DFT results

## Si(111), with one H on each top Si atom, etch step (*Si)3SiH + HBr(g) → (*Si)2SiHBr + *SiH (HBr breaking the Si-Si back bond), 1.15 nm² cell
r²SCAN+rVV10 results
remark: not checked against measurements
adsorption energy before reaction (negative if bound): -0.13 eV
reaction energy (from the separated reactants to the product): -0.03 eV